crystal  space group  theory  remark  electron band mass [mₑ]
trigonal ScLuAl2O6  P-3m1  DFT (r2SCAN)  doubtful  0.42